Calculated properties

DFT (PBE) predicts that ZnGaS2Cl [P2/m, monoclinic] has a volume of 21.2 Å³ per atom.
PET-MAD-S 1.6 (machine-learned potential) predicts that CoNiSi4 [P4/mmm] (+0.75% uniaxial strain along [001]) has a volume of 12.7 Å³ per atom.
EAM (force field) gives TiTaMo [Imma, orthorhombic] a volume of 17.7 Å³ per atom.
PBEsol+D3 predicts that ordered In0.5Ga0.5S [P-6m2, hexagonal] (external pressure of 1 GPa) has a volume of 22.5 Å³ per atom.